Simulation summary

Within RPBE on r²SCAN geometries, the recoil ejection of F from the surface of fluorinated α-Al2O3(0001), with 15.3 bridging F per nm², then modified (O replaced by 2 F: 0.7 per nm²) (kick along the outward normal to the F atom, which has 1 F-Al bond to the surface and is outermost, 1.37 nm² cell at 0 K) (remark: not checked against measurements) is found to have a rigid dissociation energy for loss of neutral F (no atoms relaxed) of 6.80 eV.

Within rev-vdW-DF2, the band of the symmetric stretch of H bonded to Mo and Si (mixed with the antisymmetric stretch of H bonded to Mo and Si; 2 modes per cell) at the reacting site before the step Cl* + SiH3* → SiH3Cl (earlier: SiH3Cl dissociates at its bond to Cl) on bare Mo(110) (1.1 nm² cell) (remark: not checked against measurements) is found to have a surface-normal component of the infrared intensity per cell of 20 km/mol.

Within PBEsol on rescaled r²SCAN geometries, Cl_i in titanium diboride (TiB2) (P6/mmm, No. 191) (under 1 bar each of HCl and H2, if no compound forms) (remark: not checked against measurements) is found to have a log₁₀ solubility of Cl (Cl/host atomic ratio) at 100 °C of -173.6, a log₁₀ solubility of Cl (Cl/host atomic ratio) at 400 °C of -98.8 and a log₁₀ solubility of Cl (Cl/host atomic ratio) at 800 °C of -64.0.

A Ga atom (bonded to 4 O at 1.86 to 2.02 Å and 1 F at 1.97 Å; bonded to the added F; 2.4 Å into the amorphous InGaZnO4 from the interface) at an O vacancy with added H and F (charge +2; 2.9 Å into the amorphous InGaZnO4 from the interface) in a stack of a-SiO2 on a-InGaZnO4 was studied in DFT-HSE06 (remark: one small model of the interface; includes a wider rearrangement of the stack), where its IAO atomic charge of gallium in the electronic ground state equals 1.12 e.

A Zn atom (bonded to 5 O and Sn of the surface) of the adsorbed product of the step O-H* + O-ZnEt* → (O)2Zn* + C2H6 (earlier: ZnEt2 binds at O-H and loses Et as C2H6) on hydroxylated rutile SnO2(110) with surface densities of 4.7 terminal and 4.7 bridging OH per nm² (coverage 0.78 per nm²) was studied in HSE06 ΔSCF on r²SCAN+rVV10 geometries (remark: its lab check passed, but had no case like this; its calibration, in a metal, may not carry over; the product may have lower forms), where its Zn 2p3/2 BE (vs. E_vac of the adsorbate-free surface, one-point calibration to experiment) equals 1028.06 eV.

Si–N bond cleavage by aqueous H2F3⁻ in the silicon nitride cluster model Si(NHSiH3)(NH2)2-NH2 (3 further explicit waters, etchant at 1 mol/L, associative path) was studied in LC-ωPBE-D3(BJ)/SMD//B3LYP-D4 (remark: this method missed its lab check), where its Gibbs free energy of the reactant complex relative to the separated reactants at 25 °C equals -6.4 kJ/mol, its free energy of the Si–F bond-forming transition state TS1 relative to the isolated reactants at 25 °C equals 15.9 kJ/mol, its G_rel of the 1st intermediate (adduct, T = 25 °C, referenced to separated reactants) equals -44.5 kJ/mol, its free energy of intermediate 2 (an adduct) with respect to the isolated reactants at 25 °C equals -44.4 kJ/mol, its ΔG(TS2, Si–N cleavage + H transfer) vs. separated reactants at 25 °C equals -15.7 kJ/mol and its ΔGPC relative to isolated reactants (T = 25 °C) equals -99.7 kJ/mol.

oxygen vacancy (V_O) in the vicinity of the GeO2/Ge(110) interface (4.4 Å into the amorphous GeO2 from interface 1, at a site bonded to 2 Ge) was studied in DFT-HSE06 (remark: one site in one model), where its M_tot (spin) for charge state 0 equals 0.00 μB and its shortest Ge-Ge distance across the vacancy in charge state 0 equals 2.51 Å.

Within transition-state theory with Eckart tunneling on ωB97M-V//ωB97X-D3(BJ), the gas-phase protolysis Ta(N(CH3)2)5 + CH3OH → Ta(N(CH3)2)4(CH3O) + HN(CH3)2 (remark: this method missed its lab check on rates; overstated, as the saddle lies below the reactants) is found to have a log10 k at 100 °C (high-pressure limit, k in cm³ molecule⁻¹ s⁻¹) of -13.4, a log10 k at 200 °C (high-pressure limit, k in cm³ molecule⁻¹ s⁻¹) of -13.8, a log10 k at 300 °C (high-pressure limit, k in cm³ molecule⁻¹ s⁻¹) of -14.1 and a log10 k at 400 °C (high-pressure limit, k in cm³ molecule⁻¹ s⁻¹) of -14.2.

the vapor-phase reaction of Cu(acac)2 with Al(C2H5)3 to form Cu(C2H5)(acac) and Al(C2H5)2(acac) (acac: acetylacetonate) was studied in PW6B95-D3(BJ)//ωB97X-D3(BJ) (remark: not checked against measurements), where its reaction enthalpy ΔHr (298 K) equals -108.5 kJ/mol.

Within r²SCAN+rVV10, the band of the umbrella of CH3 bonded to three Ru (one mode per cell) at the reacting site after the step AlMe2(OiPr) → AlMe(OiPr)* + Me* on bare Ru(0001) (1.0 nm² cell) (remark: not checked against measurements; the product may have lower forms) is found to have a surface-normal component of the infrared intensity per cell of 10 km/mol.

Within DFT-r2SCAN, a Zn atom (bonded to 4 O; 3.91 Å from the defect) at an O vacancy (charge +2; the missing O was bonded to 4 Zn; nearest metals Zn at 2.1 Å, Zn at 2.6 Å, Zn at 2.7 Å, Zn at 2.8 Å and Zn at 3.4 Å) in amorphous Ga-Zn-O with Ga:Zn = 1:5 (remark: such values missed their lab check; a learned potential made the glass) is found to have an electric quadrupole interaction constant C_Q(⁶⁷Zn) of -7.8 MHz and an asymmetry ηQ of the quadrupole coupling tensor of 0.53.

Within optB86b-vdW on r²SCAN geometries, In_i in cobalt disilicide (CoSi2) (Fm-3m, No. 225) (remark: not checked against measurements; it pushes an atom of Si off its site) is found to have a solution energy of In relative to bulk In of 3.29 eV.

An ordered monolayer of the phosphonic acid C12H24F3O3P (R-PO(OH)2 → RPO3H* + ½ H2, R = 12,12,12-trifluorododecyl) on bare RuAl(110) surface (3.19 molecules per nm², 2 per cell) was studied in rev-vdW-DF2 (remark: r2SCAN+rVV10's magnetism here may be an artefact), where its number of gauche defects in the chains equals 0 per cell, its average number of molecule–surface bonds equals 2 per molecule, its average O–Al bond length (molecule–surface) equals 1.88 Å and its average O–Ru bond length (molecule–surface) equals 2.24 Å.

Within r²SCAN with half a core hole, an O atom (neighbours Ga at 1.84 Å (which has 4 O), Zn at 1.95 Å (4 O), Ga at 1.96 Å (5 O); 2.96 Å from the defect) at an O vacancy (charge 0; the missing O was bonded to 1 In, 1 Ga and 2 Zn; nearest metals In at 1.4 Å, Zn at 1.8 Å, Zn at 2.6 Å, Ga at 3.0 Å and Ga at 3.6 Å) in amorphous multicomponent oxide with In, Ga and Zn cations in a mole ratio of 3:1:2 (1 eV broadening, energy scale calibrated to ZnO's measured peak) (remark: not checked against measurements; a learned potential made the glass) is found to have an oxygen K-shell absorption cross-section σ at the spectrum's only peak of 1.38 Mb.

A surface Ge atom (bonded to 3 Ge, and to N of the adsorbate; 1.8 Å below the adsorbate-free surface's top heavy atom) beside reacted Hf(NMe2)4 (turned into C8H24ClHfN4 (with Cl from the slab, on Ge)) on 2×1-reconstructed Ge(100) slab with both atoms of every dimer singly Cl-terminated (coverage 0.78 per nm²) was studied in HSE06 ΔSCF on r²SCAN+rVV10 geometries (remark: its lab check passed, but had no case like this; a 3p hole stands in for the 3d one; other products may be lower; less sure, as electrons probably drifted into a level that the hole pulls down), where its Ge 3d5/2 BE (vs. E_vac of the adsorbate-free surface, one-point calibration to experiment) equals 35.92 eV and its Ge 3d5/2 relative binding energy (substrate line set to zero) equals 0.55 eV.

Within DFT-HSE06, an N vacancy with added 2 H near the interface of Si3N4 on the polar faces of GaN (6.0 Å into the GaN from interface 2, the N face, (000-1), of GaN against Si3N4) (remark: one site in one model; its depth differs with its charge; this method missed its lab check) is found to have an Et − Ev (+3/+1), GaN of 1.82 eV.

Within rev-vdW-DF2 on r²SCAN+rVV10 geometries, the reaction In-O + NH3 → In-NH2 + H-O of one molecule with one In-O bond in InGaZnO4 in the amorphous state (lowest found in a search over such bonds) (remark: the same calculation in r2SCAN+rVV10 missed its lab check on reaction energies; a learned potential made the glass; the search is unsure in glasses with a metal; the attacked bond doesn't fully break; includes a lasting rearrangement of the glass) is found to have a product-state energy with the free molecule plus empty glass as the zero of energy (negative = more stable) of -0.03 eV.

Within r²SCAN+rVV10, the band of the O-H stretch of weakly hydrogen-bonded OH bonded to Si (the lower in wavenumber of 2 such; one mode per cell) at the reacting site after the step O-H* + HfCp2Me2 → O-Hf(C5H5)2Me* + CH4 on α-cristobalite SiO2(101) with 4.9 single silanols per nm² (1.6 nm² cell) (remark: such values missed their lab check in r2SCAN+rVV10; the product may have lower forms) is found to have a harmonic vibrational wavenumber ν̃ of 3635 1/cm and a harmonic band position after H → D exchange of 2648 1/cm.

Within r²SCAN+rVV10, the short-circuited TiN(111)/Pca2_1-Hf0.5Zr0.5O2(001)/TiN(111) heterostructure with each electrode terminated by its Ti plane (8 cation planes thick, ordered alloy, rock-salt TiN strained to fit the film, abrupt single-domain model, polarization counted from cubic fluorite, with 1/2 O added for each outermost cation at its top interface, at the top electrode) (remark: this method missed its lab check; includes any change in the interface's bonding) is found to have an effective electrode screening length (λ_eff) of 0.025 Å.

A Zn atom (bonded to 4 O; 3.80 Å from the defect) at an O vacancy holding one H (charge -1; as H on metal; the missing O was bonded to 1 In, 1 Ga and 1 Zn; nearest metals Ga at 1.6 Å, Zn at 1.7 Å, In at 2.5 Å, Zn at 3.2 Å and Ga at 3.2 Å) in amorphous In-Ga-Zn oxide (In:Ga:Zn = 1:2:1) was studied in DFT-r2SCAN (remark: not checked against measurements; a learned potential made the glass; metals trap two of the electrons, and in HSE06 such forms are almost never as stable as charge +1; without the cell's charged background, about 0.2 eV higher per unit of positive charge; with the core hole its sign may differ), where its initial-state ΔBE(Zn 1s) vs. the Zn mean in the defect-free film equals 0.27 eV and its initial-state chemical shift of the Zn 1s XPS binding energy from the same atom's defect-free value equals -0.46 eV.

Within RPBE//rev-vdW-DF2, the surface reaction BH3(ads) + Cl(ads) → BH2(ads) + HCl(ads) on W(110) (remark: not checked against measurements) is found to have a ΔE of reaction with adsorbates at infinite separation of 1.92 eV.

gaseous BBr3(SMe2) (name: tribromo(dimethyl sulfide)boron) was studied in binary-encounter-Bethe (BEB) theory on Hartree-Fock orbitals with an ωB97M-V threshold (remark: this method missed its lab check), where its peak total electron-impact ionisation cross-section equals 22.5 Å².

Within DD-PBE0 on r²SCAN geometries, an extra Ag atom in OSG (SiCOH) in which one quarter of the bridges are CH2 (Fermi level at mid-gap) (remark: not checked against measurements; the glass is a bond-switching model) is found to have a charge state with the lowest formation energy of 1 e.

Within DFT-HSE06, the (Ta_Hf + Zr_Hf) complex in polar orthorhombic hafnium(IV) oxide (Pca21, No. 29) (charge -1, spin 1, about C1 symmetry, nucleus: Hf with 7 O at 2.05 to 2.23 Å, 3.42 Å from the atom with the most spin) (remark: hardly checked against measurements for such a metal; the electron may be partly the host's own; the isotropic part lacks core polarization) is found to have an A_iso(¹⁷⁷Hf) of 9.05 MHz and a dipolar ¹⁷⁷Hf hyperfine coupling constant T (A∥ = a_iso + 2T) of 0.21 MHz.